r²SCAN run on hexagonal rhenium (P63/mmc), free-standing (10-11) slab, 1.05 nm thick,, 10 atomic layers, both faces Re-terminated and cut 0.35 Å above the next layer, 300 K, current along [11-2-3] (remark: not checked against measurements) finished: ballistic Landauer conductance per width = 8.66 G₀/nm, G_ballistic/A = 0.637 ×10¹⁵ S/m², ballistic conductance per area normalized to the bulk value = 0.456, conductivity relative to bulk at the same constant relaxation time = 0.195
DLPNO-CCSD(T)/CBS//B3LYP-D4 plus ωB97M-V/SMD solvation run on Si–Si bond breaking by HF attack on Si(OH)3-SiH2F in water (cluster model for Si), 3 further explicit waters, etchant at 1 mol/L, associative path (remark: this method missed its lab check; the change with temperature is unreliable) finished: log₁₀(k_TST/s⁻¹) per bond (80 °C, [etchant] = 1 M) = -1.8
ωB97M-V/C-PCM//B3LYP-D4 run on F⁻ attack on a Zr(OH)3-OZr(OH)3 cluster representing ZrO2 with Zr–O bond rupture in aqueous medium, no further explicit waters, etchant at 1 mol/L, a path on which the metal first binds the new group (remark: this method missed its lab check; the metal has fewer neighbors than in many solids, so may react far more easily than its film; the metal may hold too few waters; with so few waters the barrier may be far off; ωB97M-V's barriers on metals are below measured ones; forms with a further bridge, which can be much lower, were left out) finished: activation free energy at 25 °C (largest rise from the reactants or any earlier minimum) = 122.8 kJ mol⁻¹, log₁₀(k_TST/s⁻¹) per bond (25 °C, [etchant] = 1 M) = -8.7
HSE run on wurtzite GaN (P63mc), B on Ga's site next to Fe on Ga's site, charge 0, spin 5/2, about C1 symmetry, nucleus: Ga with 4 N at 1.95 to 1.96 Å, 3.24 Å from the atom with the most spin (remark: the isotropic part lacks core polarization) finished: ⁶⁹Ga isotropic hyperfine coupling = 5.77 MHz, dipolar hyperfine coupling T(⁶⁹Ga) (A∥ = A_iso + 2T) = 0.94 MHz
HSE06 on r2SCAN+rVV10 geometries run on HfO2 with the monoclinic P21/c structure, La acceptors on 6.25% of the cation sublattice, O-site vacancies (1.56%) providing charge compensation, clamped to the polar phase's (001) plane at 0% biaxial strain, in its own lowest orientation, one quasi-random Hf30La2O63 cell (remark: not checked against measurements) finished: energy referenced to the polar Pca21 film = -30.0 meV per formula unit
PBEsol on rescaled r2SCAN geometries run on orthorhombic rhodium silicide (Pnma), free-standing (001) slab, 1.91 nm thick,, 24 atomic layers, both faces Si-terminated and cut 0.93 Å above the next Rh layer (remark: not checked against measurements) finished: formation energy per atom relative to the parent bulk crystal at 0 K = 0.210 eV/atom, excess energy per unit nominal surface area at 0 K = 2.37 J/m²
RPBE//rev-vdW-DF2 run on SiFCH3* dissociation to CH3* and SiF* on the mixed Ni/Si termination of NiSi(010) (b < a < c setting) finished: reaction barrier measured from the adsorbed reactant = 0.74 eV
RPBE run on O at the [1-10] Σ19 (116) symmetric tilt grain boundary in bcc W, one solute atom per 0.62 nm² (remark: the same calculation in r2SCAN missed its lab check) finished: energy change on moving the solute from an interstitial site in bulk W to the most stable segregation site = -3.33 eV
PW6B95-D3(BJ)//ωB97X-D3(BJ) run on gas-phase oxidative addition Rh(C2H4)Cp + Cl2 → Rh(C2H4)CpCl2 (remark: the same calculation in ωB97M-V missed its lab check on transition metals' reaction enthalpies) finished: enthalpy of reaction at 298 K = -307.9 kJ mol⁻¹
LAK on r2SCAN geometries run on a-InGaZnO (In:Ga:Zn = 3:2:1), O atom (bonded to 4 In; 3.43 Å from the defect) at an O vacancy (charge 0; the missing O was bonded to 1 In, 1 Ga and 1 Zn; nearest metals In at 1.8 Å, Ga at 2.5 Å, Zn at 2.6 Å, Zn at 2.7 Å and In at 3.3 Å) (remark: such values missed their lab check; a learned potential made the glass; it may ionize in a larger cell) finished: oxygen-17 quadrupolar coupling C_Q = -1.49 MHz
r²SCAN run on Ru atom dissolved interstitially in amorphous ZrSiO4, charge 0, mean over cells' lowest sites (remark: a learned potential made the glass) finished: Bader effective charge of Ru, positive for electron loss = 0.40 e, total spin magnetic moment = 0.0 μ_B
r²SCAN run on tetragonal Ru2Al3 (I4/mmm), free-standing (110) slab, 1.31 nm thick,, 6 atomic layers finished: geometry-optimised interlayer separation (layers 1 and 2 from the top) = 2.163 Å, geometry-optimised interlayer separation (layers 2 and 3 from the top) = 2.173 Å, geometry-optimised interlayer separation (layers 3 and 4 from the top) = 2.177 Å
optB86b-vdW on r2SCAN geometries run on trigonal tantalum hemicarbide (P-3m1), vacancy-mediated migration of Ca, on Ta's site, paired with a vacancy of Ta (remark: not checked against measurements; activation energies built on it missed their lab check) finished: migration barrier within the (001) plane = 4.13 eV, upper limit on the migration energy for diffusion in all three dimensions = 6.62 eV, highest saddle-point energy for solute jumps, relative to the most stable solute–vacancy pair = 2.94 eV
LAK on r2SCAN geometries run on a-InGaZnO (In:Ga:Zn = 1:3:6), metal atom (of those within 4 Å) whose 1s level changes most at interstitial H (charge +1) (remark: such values missed their lab check; a learned potential made the glass; some sites include a lasting rearrangement of the glass) finished: mean absolute ⁷¹Ga NQCC (C_Q) across 6 sites where that atom is Ga = 17.1 MHz, lowest gallium-71 quadrupolar coupling magnitude C_Q across 6 sites where the atom is gallium = 9.8 MHz, maximum absolute ⁷¹Ga quadrupolar coupling constant C_Q among 6 sites where that atom is Ga = 29.8 MHz, standard deviation (1σ) of the magnitude of the ⁷¹Ga quadrupolar coupling constant C_Q over 6 sites where that atom is Ga = 7.4 MHz
optB88-vdW//rev-vdW-DF2 run on CH2C(CH)NCCHN* → CH2C(C)NCCHN* + H* on Co/Si-terminated CoSi2(110) (remark: not checked against measurements) finished: ΔEr (each adsorbed species calculated separately) = 1.01 eV
detailed balance with unit sticking on r2SCAN+rVV10//rev-vdW-DF2 run on SiClI3/MoSi2(110) (tetragonal phase, Mo/Si-terminated) (remark: the same calculation in rev-vdW-DF2 missed its lab check on binding energies) finished: log10 of the desorption rate constant in s⁻¹ at 200 °C = -13.9, log10 of the desorption rate constant in s⁻¹ at 300 °C = -8.5, log10 of the desorption rate constant in s⁻¹ at 400 °C = -4.7
transition-state theory on HSE06-D3(BJ)//r2SCAN+rVV10 with a CCSD(T) cluster correction run on α-cristobalite SiO2(101) with 4.9 single silanols per nm², reaction O-AsCl2* + H2O → O-AsCl(OH)* + HCl (co-reactant's ligand exchange; following O-H* + AsCl3 → O-AsCl2* + HCl; the grafted As is bonded to one O of the surface), 1.63 nm² cell (remark: r2SCAN+rVV10 missed its lab check on barriers; a higher saddle may lie on the way) finished: log10 of the gas-surface reaction rate per available site (s⁻¹) at a reactant partial pressure of 1 Torr and 100 °C = -3.8, log10 of the gas-surface reaction rate per available site (s⁻¹) at a reactant partial pressure of 1 Torr and 200 °C = -2.6, log10 of the gas-surface reaction rate per available site (s⁻¹) at a reactant partial pressure of 1 Torr and 300 °C = -1.9, log10 of the gas-surface reaction rate per available site (s⁻¹) at a reactant partial pressure of 1 Torr and 400 °C = -1.3, common logarithm of the rate coefficient in s⁻¹ for reaction from the adsorbed state at T = 100 °C = -2.4, common logarithm of the rate coefficient in s⁻¹ for reaction from the adsorbed state at T = 200 °C = 0.6
r²SCAN run on cubic IrAl (Pm-3m), vacancy-mediated migration of Pt, on Al's site, paired with a vacancy of Al finished: QTAIM (Bader) net atomic charge of Pt at the saddle point = -2.26 e, transition-state platinum magnetic moment = 0 μ_B, saddle-point relaxation volume = 5.4 Å^3, d_min(Pt-Al) at the TS = 2.32 Å, d_min(Pt-Ir) at the TS = 2.63 Å
harmonic transition-state theory on optB88-vdW//rev-vdW-DF2 run on the reaction Al(C2H5)3* → Al(C2H5)2* + C2H5* on Al-terminated RuAl(100) precovered with 5.6 Cl per nm², 1.07 nm² cell (remark: the same calculation in rev-vdW-DF2 missed its lab check on clean surfaces' barriers; the search may have missed a lower arrangement of the layer; any barrier to entering the layer is left out; may be too fast, as any rise to the separated fragments isn't counted) finished: log10 of the reactive sticking coefficient at 300 °C, neglecting site blocking by the layer = 0.0
r²SCAN run on bixbyite In2O3 (Ia-3), Ge on In's site next to Si on In's site, charge +2, C1 symmetry, local vibrational mode: the 3rd highest of 5 found about its light atoms (remark: its lab check passed, but had no case like this) finished: Δω_harm (²⁸Si→³⁰Si at defect Si) = -11.0 1/cm, change in harmonic vibrational frequency on ¹⁸O labelling of one ¹⁶O lying 1.70 Å from the Si of the defect = -8.2 1/cm
r²SCAN run on amorphous In-Zn-O with In:Zn = 2:1, O atom (bonded to 3 In; 3.54 Å from the defect) at interstitial H (charge +1; as a hydroxyl; nearest metals In at 2.6 Å, In at 2.6 Å, In at 2.9 Å, In at 3.4 Å and In at 3.5 Å) (remark: such values missed their lab check; a learned potential made the glass) finished: oxygen-17 quadrupolar coupling C_Q = -2.91 MHz, electric-field-gradient (EFG) asymmetry η = 0.88
GGA-PBEsol run on 3C-SiC (F-43m), Cl on C's site, charge +2, 1 unpaired electron (remark: from a small supercell, whose images affect the defect strongly) finished: Cl self-force constant (same in all directions) = 9.5 eV/Å²
HSE06 on r2SCAN geometries run on amorphous In-Zn-O with In:Zn = 1:2, O atom (bonded to 2 In and 1 Zn; 3.92 Å from the defect) at an O vacancy (charge +2; the missing O was bonded to 3 In and 1 Zn; nearest metals In at 2.2 Å, Zn at 2.2 Å, In at 2.5 Å, In at 2.5 Å and Zn at 3.2 Å) (remark: such values missed their lab check; a learned potential made the glass; includes a lasting rearrangement of the glass) finished: oxygen-17 quadrupolar coupling C_Q = 4.82 MHz
harmonic transition-state theory on rev-vdW-DF2 run on reaction Ru(cymene)(chd)* → Ru(cyclo[C(C(CH3)2)CHCHC(CH3)CHCH])(chd)* + H* on Ru(0001) precovered with 5.0 O per nm², 1.59 nm² cell, chd: 1,3-cyclohexadiene, cymene: p-cymene (remark: this method missed its lab check on clean surfaces' barriers; may be too fast, as any rise to the separated fragments isn't counted) finished: log10 of the rate constant of the forward reaction in s⁻¹ at 200 °C = 8.8, log10 of the rate constant of the forward reaction in s⁻¹ at 300 °C = 9.5, log10 of the rate constant of the forward reaction in s⁻¹ at 400 °C = 9.9
HSE run on V_O near the HfO2/Ge(001) interface, 0.4 Å into the amorphous HfO2 from interface 1, the upper (001) face of Ge against HfO2, at a site bonded to 2 Ge + 1 Hf (remark: one site in one model; one charge is only metastable; a nearby site is lower; a lower state of another sort isn't counted; includes a wider rearrangement of the stack; the carrier is trapped on other atoms nearby; a lower structure may be missing; a broken-symmetry spin state; this method missed its lab check) finished: +2/+1 CTL with respect to the VBM of Ge = -0.10 eV, CTL (+2/+1) depth below the Ge CBM = 0.77 eV, +2/+1 trap level above the valence band edge of amorphous HfO2 = 1.79 eV, CTL (+2/+1) depth below the a-HfO2 CBM = 3.76 eV
r2SCAN+rVV10 with PBEsol's Born charges and ε∞ run on Mg-doped rock-salt BaO (2 Mg replacing Ba in 16 formula units), one quasi-random cell, stress-free, space group Cm, pseudocubic axes a ≤ b ≤ c, single domain at 0 K and fixed strain (remark: this method missed its lab check) finished: lowest principal static dielectric constant = 26.1, intermediate principal value of the static permittivity tensor = 26.3, static dielectric constant κ along the highest-permittivity principal axis = 27.4
GGA-PBEsol run on amine-functionalized monoclinic HfO2(001) (3.8 bridging NH2 per nm², 3.8 bridging OH per nm²), band of the bend of OH bonded to two Hf (the 3rd highest in wavenumber of 3 such; 2 modes per cell) at the reacting site after the step N-H* + HfCl4 → N-HfCl3* + HCl, 1.1 nm² cell (remark: such values missed their lab check in r2SCAN+rVV10; the product may have lower forms) finished: harmonic vibrational frequency (intensity-weighted average) = 916 1/cm
ωB97M-V//ωB97X-D3(BJ) run on gaseous Sc(NEtMe)(OH), name: (ethylmethylamido)(hydroxo)scandium (remark: not checked against measurements) finished: EA_ad (rearranged anion structure) = 0.63 eV
RPBE//r2SCAN+rVV10 run on initially unpassivated molybdenum (100) surface with bromine adsorbed to an areal density of 2.5 atoms/nm², reaction Br(g) → Br(surface), 0.79 nm² cell (remark: r2SCAN+rVV10 missed its lab check; r2SCAN+rVV10's magnetism here may be an artefact) finished: cumulative average reaction energy up to this coverage, starting from zero = -3.67 eV
DD-r2SCAN run on ordered Hf0.5Zr0.5O2 (Pc), point defect Sb_Hf, net spin 0 μB at charge -3 and 1 μB at charge -4, in a metastable form at charge -4 (remark: one charge is never the lowest (negative U); the same atoms are lower as another defect; the host itself traps this carrier about as well) finished: transition level ε(3-/4-) measured from the VBM = 5.92 eV, transition level ε(3-/4-) measured down from the CBM = 0.41 eV
harmonic transition-state theory on rev-vdW-DF2 run on C2H5* → C2H4* + H* on Hf/N-terminated HfN(100) (remark: this method missed its lab check on barriers) finished: log10 of the rate constant of the forward reaction in s⁻¹ at 200 °C = 2.6, log10 of the rate constant of the forward reaction in s⁻¹ at 300 °C = 4.5, log10 of the rate constant of the forward reaction in s⁻¹ at 400 °C = 5.8, log10(k_rev/s⁻¹) at 300 °C, per site at unit coverages = 6.6
PBE0-D3(BJ) on r2SCAN+rVV10 geometries run on vitreous Al3O3N, reaction Al-O + HCl → Al-Cl + H-O of one molecule with one Al-O bond, at one 1.7 Å bond picked for a low product, with the attacked Al bonded to 4 O, and the leaving O to 2 Al at an angle of 166° to the bond (remark: the same calculation in r2SCAN+rVV10 missed its lab check on reaction energies; a learned potential made the glass; other bonds change too; the search is unsure in glasses with a metal; the molecule falls apart with no barrier; the attacked bond doesn't fully break) finished: energy of the product minus that of the free molecule plus the empty glass = -0.11 eV